Calculated properties

Q: What does PBE give for trigonal AuCu₃Sn₄ [P-3m1, No. 164]?
A: The formation energy is -0.1 eV/atom.

Q: What does PBE+D3 give for Li2InGaO4 [P-3m1]?
A: The formation energy is -1.7 eV/atom.

Q: What does PET-OMat-S (machine-learned potential) give for orthorhombic CoNiSi₂ [Pmc2₁, No. 26]?
A: The formation energy is -0.5 eV/atom.

Task: estimate the r²SCAN result for TiNb2TaO8 [Pm].
Answer: formation energy -3.0 eV/atom

Task: estimate the r²SCAN+rVV10 result for monoclinic TaWSe₄ [Cm, No. 8] (remark: doubtful: it includes the strain energy of another functional's geometry).
Answer: formation energy -0.7 eV/atom

Q: What does r²SCAN give for CsCl-type LiPd [Pm-3m, No. 221] (remark: doubtful: it includes the strain energy of another functional's geometry)?
A: The formation energy is -0.4 eV/atom.

Task: estimate the r²SCAN+D4 result for rhombohedral In₃Al₂P₃As₂ [R3m, No. 160] (remark: doubtful: it includes the strain energy of another functional's geometry).
Answer: formation energy -0.5 eV/atom

Q: What does LDA give for tetragonal Ta₃B₂ [P4/mbm, No. 127] (remark: doubtful: it includes the strain energy of another functional's geometry)?
A: The formation energy is -0.7 eV/atom.

Q: What does SevenNet-l3i5+D3(BJ) (machine-learned potential) give for tetragonal LaSiGeTaO₈ [I-4m2, No. 119]?
A: The formation energy is -2.6 eV/atom.

Task: estimate the WC result for hexagonal Co₃Zn₂O₈ [P6₃mc, No. 186] (remark: doubtful: it includes the strain energy of another functional's geometry).
Answer: formation energy -1.1 eV/atom

Task: estimate the MACE-MPA-0 (machine-learned potential) result for monoclinic SnGe₂Si₅ [Cm, No. 8].
Answer: formation energy 0.1 eV/atom

Task: estimate the PET-OMat-S (machine-learned potential) result for NaLiSi4N6 [Cm].
Answer: formation energy -1.1 eV/atom

Q: What does PET-OMat-S (machine-learned potential) give for monoclinic Sn₂Si₃C₂Ge₃ [Cm, No. 8]?
A: The formation energy is 0.3 eV/atom.

Task: estimate the r²SCAN result for trigonal InGaAlN₃ [P3m1, No. 156] (remark: doubtful: it includes the strain energy of another functional's geometry).
Answer: formation energy -0.7 eV/atom

Task: estimate the PBE+D3(BJ) result for a 2D slab of monoclinic ScBi₂SbTe₆ [Cm, No. 8] (number of layers: 1).
Answer: formation energy -0.4 eV/atom

Task: estimate the r²SCAN result for tetragonal RuNiAl₂ [P4/mmm, No. 123].
Answer: formation energy -0.7 eV/atom

Task: estimate the WC result for Cd2SSe [Pmn21].
Answer: formation energy -0.6 eV/atom

Task: estimate the PBEsol result for Bi2O2Te [I4/mmm] (remark: doubtful: it includes the strain energy of another functional's geometry).
Answer: formation energy -1.0 eV/atom

Q: What does r²SCAN+rVV10 give for GeCr2SiTe6 [R3] (remark: doubtful: it includes the strain energy of another functional's geometry)?
A: The formation energy is -0.3 eV/atom.

Task: estimate the r²SCAN result for Ni2Cu3Al5 [Cm].
Answer: formation energy -0.4 eV/atom

Q: What does PBE give for a sheet of BiSbSTe2?
A: The formation energy is -0.2 eV/atom.

Q: What does SevenNet-0 (machine-learned potential) give for orthorhombic CsRbO₂ [Imm2, No. 44]?
A: The formation energy is -1.0 eV/atom.

Task: estimate the PBEsol result for cubic Rb₂MgZnH₆ [Fm-3m, No. 225].
Answer: formation energy -0.2 eV/atom

Task: estimate the rev-vdW-DF2 result for vanadium dioxide(R) (remark: doubtful: it includes the strain energy of another functional's geometry).
Answer: formation energy -2.6 eV/atom
As measured, it has a formation enthalpy of -713 kJ/mol, or -2.46 eV/atom (tetragonal).